First-principles data

formula; space group; case; functional; remark; result; measured
Mg2SeTe(11-20) surface; P3m1; 11.0 Å film; r2SCAN; -; VBM depth below vacuum 6.08 eV; -
Fe4HfGe2(100) surface; P4_2/mnm; 6.9 Å film; r2SCAN; -; "density of states within about 0.2 eV of the Fermi energy 0.460 states/eV per atom; spin polarization ratio near the Fermi energy -38.01 %; maximum spin magnetic moment on a single atom 2.971 μ_B"; -
MgCu6Al; P-6m2; -; HSE06; -; density of states within about 0.4 eV of the Fermi energy 0.241 states/eV per atom; -
InRh2Ba(10-10) surface; P6_3/mmc; 12.0 Å film; r2SCAN; -; electron work function 2.95 eV; -
Sn6ZrHfS16; Cm; -; r²SCAN+D3(BJ); -; "calculated density 4.513 g/cm³; mean nearest-neighbour distance 2.560 Å; unit-cell parameter a 47.92 Å; length of lattice vector b 3.660 Å; lattice parameter c 6.328 Å; lattice angle β of the conventional cell 97.59 °"; -
BiRu2O6(11-20) surface; P-31m; 7.8 Å film; HSE06; doubtful: it includes the strain energy of another functional's geometry; specific surface energy 0.77 J m⁻²; -
BiSrBaF2; I4mm; -; SevenNet-0 (machine-learned potential); -; "arithmetic mean of the Voigt and Reuss shear moduli 14.63 GPa; Hill-averaged Young's modulus 38.35 GPa; elastic modulus C11 49.00 GPa; elastic modulus C12 28.54 GPa; elastic modulus C13 21.64 GPa; elastic modulus C33 63.12 GPa"; -
orthorhombic platinum silicide(110) surface; Pnma; 6.1 Å film; HISS; -; electron work function 5.04 eV; PtSi (Pnma): work function = 5.4 eV (approximate mid-value of reported values)